Calculated properties

| crystal | symmetry | system | functional | result |
|---|---|---|---|---|
| HgSiSb₂ | R3m | - | revTPSS | density of states within about 0.2 eV of the Fermi level 0.350 states/eV per atom; mean Fermi velocity 4.409 10⁵ m/s |
| orthorhombic Ag₃Sn | - | (001) biaxial strain, ε = +1.5% | MS2 | density of states within about 0.2 eV of the Fermi level 0.268 states/eV per atom |
| LaPd₂ | P6/mmm | (0001) biaxial strain, ε = -1% | PBEsol+SOC | density of states within about 0.2 eV of the Fermi level 0.654 states/eV per atom; mean Fermi velocity 3.958 10⁵ m/s |
| Ni2Si | P-62m | - | WC | density of states within about 0.2 eV of the Fermi level 0.419 states/eV per atom |